the reaction CH3CH2I* → CH2CH2I* + H* on Ir(111) precovered with 1.9 hfac per nm², 1.61 nm² cell, hfac: hexafluoroacetylacetonate
functional: rev-vdW-DF2
remark: not checked against measurements
reaction energy (each species adsorbed separately): 0.01 eV